DFT results

| Compound | Case | Functional | Remark | Lower bound on log10(r_uptake on Mo(110) / r_uptake on Si₃N₄) at 250 °C | Lower bound on log10(r_uptake on Mo(110) / r_uptake on Si₃N₄) at 400 °C | Lower bound on log10(r_uptake on Mo(110) / r_uptake on Si₃N₄) at 550 °C | Upper estimate of log10 of the uptake rate on Mo(110) relative to Si₃N₄ at 250 °C | Upper estimate of log10 of the uptake rate on Mo(110) relative to Si₃N₄ at 400 °C | Upper estimate of log10 of the uptake rate on Mo(110) relative to Si₃N₄ at 550 °C |
|---|---|---|---|---|---|---|---|---|---|
| clean Mo(110) vs. a-Si₃N₄ bearing 4.3 NH₂/nm² and 4.3 NH/nm² | initial uptake of MoCl5 after the inhibitor methanesulfonic acid (100 Pa; a full layer wherever it stays), p_precursor = 10 Pa | transition-state theory on optB88-vdW//r2SCAN+rVV10 (no better than guessing on published processes) | r2SCAN+rVV10 missed its lab check on sticking probabilities; first steps on ideal surfaces, not a film's selectivity; one patch of a glass that a learned potential made; the limits are for a further step that takes 1 s or no time; the slab has a lower form; this approach missed its lab check on selectivity; uptake on Mo(110) is rough; uptake on Si3N4 is rough | 0.7 | -2.2 | -4.0 | 12.7 | 10.1 | 8.4 |